Simulation summary

| formula | system | functional | remark | result |
|---|---|---|---|---|
| wurtzite AlN alloyed with Ca and V at 16.7% and 8.33% of the cation sites, respectively | zero external stress, random alloy modelled by one Al$_{36}$Ca$_8$V$_4$N$_{48}$ SQS | r2SCAN+rVV10 | - | open-circuit longitudinal sound velocity along the c axis 9.27 km/s |
| o-HfO$_2$ (Pca2₁, polar) | single-domain (011) epitaxial film at +3% in-plane biaxial strain, 1 ∥ long axis, 3 ∥ polarization defined relative to the fluorite phase | LDA | not checked against measurements | elastic constant C$_{44}$ 90 GPa; elastic constant C$_{55}$ 73 GPa; elastic constant C$_{66}$ 122 GPa |
| bare (110) face of tungsten | MoCl5 adsorbed on a full inhibitor layer of 1,3-dimethylimidazol-2-ylidene (bound by IMe → C5H7N2* + ½ H2; 3.4 per nm²), 1.48 nm² surface unit cell, gas-phase pressure of 10 Pa | transition-state theory on rev-vdW-DF2//r2SCAN+rVV10 | not checked against measurements; with estimated vibrations | common logarithm of the fraction of sites occupied by the intact molecule at equilibrium at 400 °C, disregarding reactions 0.0 |
| amorphous Al$_2$O$_3$ bearing 7.2 fluorine atoms per square nanometer | surface Al atom (bonded to 6 O; 5.5 Å below the adsorbate-free surface's top heavy atom) beside reacted XeF2 (split into Xe (with no bond to the surface) and 2 × F (on Al)), adsorbed at an areal density of 0.90/nm² | r2SCAN ΔSCF on r2SCAN+rVV10 geometries | its lab check passed, but had no case like this; one small patch, and a learned potential made the glass; the surface is metastable, as it has a lower form; its calibration, in a metal, may not carry over; other products may be lower | Al 2p3/2 XPS binding energy referred to the vacuum level of the surface before adsorption and calibrated to a single measured peak 80.89 eV |
| SiO$_2$/Si(001) stack (structure 2) | O atom (bonded to 2 Si at 1.65 to 1.75 Å with an angle of 142°; 2.5 Å from the defect's centre; 2.1 Å into the Si from the interface) at a regular Si-Si bond with added H (charge -1; 1.6 Å into the Si from the interface) in a stack | r2SCAN ΔSCF on HSE06 geometries | atoms' shifts narrowly missed their lab check; one small model of the interface; includes this model's interface dipole | O 1s binding energy shift relative to the average inside the defect-free amorphous SiO$_2$ -2.65 eV |
| IrF$_5$* on Ir(211) | - | r2SCAN+rVV10//rev-vdW-DF2 | the same calculation in rev-vdW-DF2 missed its lab check | adsorption energy ΔE$_{ads}$ (exothermic negative) -5.21 eV; E$_{form}$ (ref. Ir(s), HF(g), H$_2$(g)) 1.12 eV |
| cyclic adsorbate cyclo[C(CHCH$_3$)CHCHCHCHCH] on a Ru(0001) slab | - | r2SCAN+rVV10//rev-vdW-DF2 | the same calculation in rev-vdW-DF2 missed its lab check | ΔE$_{form}$ (ref. CH$_4$(g) and H$_2$(g)) 5.54 eV |
| methylated amorphous SiO2 (a model of SiOCH), with 2.8 Si-CH3 and 1.4 OH per nm² | reaction Ru(tmm)(CO)3 → Ru(tmm)(CO)2* + CO (Ru(tmm)(CO)3 = tricarbonyl(trimethylenemethane)ruthenium) at a full inhibitor layer of butanoic acid (bound by nPrCOOH + OH* → C4H7O2* + H2O; 0.7 per nm²), 1.45 nm² cell, gas at 10 Pa | transition-state theory on r2SCAN+rVV10 | not checked against measurements; one patch of a glass that a learned potential made; the slab may have a lower form; with estimated vibrations | −k$_B$ d ln k$_{des}$/d(1/T) of the gaseous product at 250 °C 0.16 eV; log10 of the frequency factor for desorption of the gaseous product in s⁻¹ at 250 °C 14.0; common logarithm of k$_{des}$ in s⁻¹ for the volatile product at 250 °C 12.4 |
| gaseous LuBr | name: lutetium monobromide | ωB97M-V//ωB97X-D3(BJ) | more diffuse functions might bind the anion more | Lu 5d character of the added electron's orbital in the geometry-optimised anion 23 %; excess-electron orbital weight outside the occupied free-atom shells (relaxed anion) 77 %; r$_{rms}$ (added-electron orbital, anion at its optimized geometry) 3.8 Å |
| InGaZnO$_4$ (amorphous, low density, 4.75 g/cm³) | O atom (bonded to 1 In, 1 Ga and 1 Zn at 1.87 to 2.07 Å), pristine, quenched model 2 | r2SCAN with semicore states | such values missed their lab check; a learned potential made the glass | ¹⁷O NMR quadrupolar coupling parameter C_Q 5.46 MHz |
| bare (100) face of TiN | TiCl4 adsorbed on a full inhibitor layer of acetic acid (bound by AcOH → C2H3O2* + ½ H2; 5.6 per nm²), less one molecule per cell,, 1.78 nm² supercell | optB88-vdW//r2SCAN+rVV10 | not checked against measurements | adsorption energy for molecular (undissociated) adsorption, negative if favourable -1.70 eV |
| CdSnO$_3$ with the ilmenite structure | space group R$\bar{3}$, zero stress | r2SCAN+rVV10 | not checked against measurements; the ilmenite-type cell's phonons weren't tested | mean bond distance around Cd 2.299 Å; effective coordination number of Cd 5.5; mean bond distance around Sn 2.077 Å; effective coordination number of Sn 6 |